Calculated properties

When LuPd3 (Pm-3m) is calculated with r2SCAN + Boltzmann transport with electron-phonon scattering (remark: this method missed its lab check on Hall coefficients for a constant mean free path), the ordinary weak-field Hall coefficient at 295 K (negative if electron-like) is 0.810 ×10⁻¹⁰ m³/C and the phonon-limited Hall mobility at 295 K is 8.9 cm²/(V s).